Simulation summary

C54 TiSi2 (Fddd), +1.2% uniaxial strain along [100]
functional: MACE-MPA-0 (machine-learned potential)
lowest ω_opt(Γ) (< 0 if imaginary): 180.2 1/cm

InLa2Si (Amm2, #38)
functional: BEEF-vdW
formation energy from the elements: -0.5 eV/atom

ZrSiO4 (I41/a, #88), cell parameters taken from ZrGeO4
functional: HSE06
theoretical bandgap energy: 5.7 eV
expt.: unstrained ZrSiO4 (phase not stated): band gap 6.5 eV (approximate)

Ni2HfGe (P63/mmc, #194)
functional: HSE06
theoretical bandgap energy: 0.0 eV

TiNiSi4 (R-3m)
functional: HSE06
near-Fermi-level density of states (DOS, window half-width ≈ 0.2 eV): 0.261 states/eV per atom

orthorhombic MgSiN2 (Pna21), +0.75% biaxial strain in the (100) plane
functional: PET-OMAD-S (machine-learned potential)
total energy per atom referenced to zero strain: 1.273 meV per atom
mean in-plane stress (negative in compression): 2.514 GPa

GaBP2 (R3m, #160)
functional: OFR2
electron effective mass m*: 0.32 m_0

AlInSbBi (Pmm2)
functional: r2SCAN+D3(BJ)
theoretical bandgap energy: 0.0 eV

AlSiCN (P3m1, #156), -1.5% biaxial strain parallel to (11-20)
functional: vdW-DF3-opt1
theoretical bandgap energy: 3.3 eV

Ba3Sr (I4/mmm)
functional: rMS-RPBEl
theoretical bandgap energy: 0.0 eV

Ga3AlN2P2 (P3m1), +0.75% uniaxial strain along [11-20]
functional: PBEsol
remark: doubtful
room-temperature resistivity: 54 uOhm cm

Al3Ru4W (P4/mmm, #123)
functional: HSE06
near-Fermi-level density of states (DOS, window half-width ≈ 0.2 eV): 0.210 states/eV per atom

AlCuHf (P-6m2, #187)
functional: HSE06
lowest ω_opt(Γ) (< 0 if imaginary): 50.45 1/cm

NbTl2FrSe4 (I-42m, #121)
functional: PET-MAD-S 1.6 (machine-learned potential)
bulk modulus: 19 GPa

PtCa2H4 (I4/mmm, #139)
functional: PET-OMAD-S (machine-learned potential)
formation energy from the elements: -0.7 eV/atom

Ru2MoMg (P4/mmm, #123)
functional: PBEsol+SOC
remark: doubtful: it includes the strain energy of another functional's geometry
formation energy from the elements: 0.0 eV/atom